Calculated properties

ZnTe in No. 181, (101̄0) plane strained biaxially by -3%, remaining dimensions unchanged by TASK => hole mass (harmonic mean over directions) 0.269 m_e [experimental value: unstrained ZnTe (F-43m): hole mass = 0.65 m_e (298 K)]